H-terminated Si(100)-(2×1), one H per dimer atom, etch step (*Si)2(*SiH)Si(OH) + H2O(g) + NH3(g) → (*Si)2Si(OH)2 + *SiH2 + NH3(g) (H2O breaking the Si-Si dimer bond, with NH3 as the proton's relay), surface unit cell of 1.18 nm² by rev-vdW-DF2//r2SCAN+rVV10 (remark: r2SCAN+rVV10 missed its lab check on barriers; a higher saddle may lie on the way; a lower path may exist; the saddle covers only part of the step) -> activation energy Ea, referenced to the adsorbed state 0.86 eV, transition-state energy vs. reactants at infinite separation -0.04 eV, reverse barrier height referenced to the adsorbed products 1.52 eV